{"formula": "3C-SiC", "case": "substitutional ruthenium on the silicon site, 3C polytype, charge +1, spin 1/2, about D2d symmetry, nucleus: Si with 4 C at 1.88 to 1.92 Å, 3.11 Å from the atom with the most spin, mean of 4 alike", "xc": "HSE06 hybrid DFT", "remark": "the isotropic part lacks core polarization", "Fermi-contact hyperfine coupling a for silicon-29 [MHz]": -35.0, "²⁹Si anisotropic HFCC A_aniso (A∥ = A_iso + 2A_aniso) [MHz]": -4.52}
{"formula": "monoclinic ZrO₂", "case": "pair made of substitutional niobium on the zirconium site and substitutional silicon on the zirconium site, charge -1, spin 1, about C1 symmetry, nucleus: Si with 4 O at 1.65 to 1.69 Å, part of the defect, 3.6 Å from the atom with the most spin", "xc": "PBEsol on HSE06 geometries", "remark": "the isotropic part lacks core polarization", "Fermi-contact hyperfine coupling a for silicon-29 [MHz]": -13.5, "²⁹Si anisotropic HFCC A_aniso (A∥ = A_iso + 2A_aniso) [MHz]": -0.54}
{"formula": "diamond cubic Si", "sg": "Fd-3m", "case": "interstitial Re, charge 0, spin 1/2, about D2 symmetry, nucleus: Si with 4 Si at 2.35 to 2.39 Å and 1 Re at 2.72 Å, 2.72 Å from the atom with the most spin, mean of 2 alike, the lower in axial coupling's size of 2 such", "xc": "DD-PBE0 on HSE06 geometries", "remark": "rough, as it's sensitive to the k-mesh; the isotropic part lacks core polarization", "Fermi-contact hyperfine coupling a for silicon-29 [MHz]": 8.72, "²⁹Si anisotropic HFCC A_aniso (A∥ = A_iso + 2A_aniso) [MHz]": -0.36}
{"formula": "zinc blende Si₀.₅Ge₀.₅", "case": "zinc at an interstitial site, an ordered alloy, charge +1, spin 1/2, about Td symmetry, nucleus: Si with 4 Ge at 2.40 Å, 7.22 Å from the atom with the most spin, mean of 4 alike", "xc": "PBEsol on HSE06 geometries", "remark": "another electronic state than HSE06's; not a gapped ground state in this method; the isotropic part lacks core polarization", "Fermi-contact hyperfine coupling a for silicon-29 [MHz]": 0.12, "²⁹Si anisotropic HFCC A_aniso (A∥ = A_iso + 2A_aniso) [MHz]": 0.03}
{"formula": "alpha-Al₂O₃", "case": "pair made of substitutional silicon on the aluminum site and substitutional yttrium on the aluminum site, charge 0, spin 1/2, about C3 symmetry, nucleus: Si with 3 O at 1.71 Å, part of the defect and with the most spin", "xc": "DD-PBE0 on HSE06 geometries", "remark": "this charge is never the stable one; the isotropic part lacks core polarization", "Fermi-contact hyperfine coupling a for silicon-29 [MHz]": -1898, "²⁹Si anisotropic HFCC A_aniso (A∥ = A_iso + 2A_aniso) [MHz]": -51.7}
{"formula": "beta-Si₃N₄", "sg": "P6₃/m", "case": "rhodium at an interstitial site, charge +1, spin 1, about S6 symmetry, nucleus: Si with 4 N at 1.71 to 1.76 Å, 2.81 Å from the atom with the most spin, mean of 6 alike", "xc": "r2SCAN on HSE06 geometries", "remark": "the isotropic part lacks core polarization", "Fermi-contact hyperfine coupling a for silicon-29 [MHz]": 0.87, "²⁹Si anisotropic HFCC A_aniso (A∥ = A_iso + 2A_aniso) [MHz]": -0.56}
{"formula": "α-quartz SiO₂", "sg": "P3₂21", "case": "substitutional cadmium on the silicon site, charge +1, spin 3/2, about C1 symmetry, nucleus: Si with 4 O at 1.60 to 1.67 Å, 1.67 Å from the atom with the most spin", "xc": "HSE06 hybrid DFT", "remark": "a lower, rearranged state exists; the isotropic part lacks core polarization", "Fermi-contact hyperfine coupling a for silicon-29 [MHz]": 11.4, "²⁹Si anisotropic HFCC A_aniso (A∥ = A_iso + 2A_aniso) [MHz]": 0.46}
{"formula": "sinoite (Si₂N₂O)", "case": "substitutional nickel on the silicon site, charge +1, spin 5/2, about C1 symmetry, nucleus: Si with 1 O at 1.61 Å and 3 N at 1.71 to 1.76 Å, 3.12 Å from the atom with the most spin", "xc": "HSE06 hybrid DFT", "remark": "the isotropic part lacks core polarization", "Fermi-contact hyperfine coupling a for silicon-29 [MHz]": 4.30, "²⁹Si anisotropic HFCC A_aniso (A∥ = A_iso + 2A_aniso) [MHz]": -0.33}